DFT results

r2SCAN meta-GGA predicts that monoclinic CaHf5Pd [P2_1/m] has a volume of 23 Å³/atom.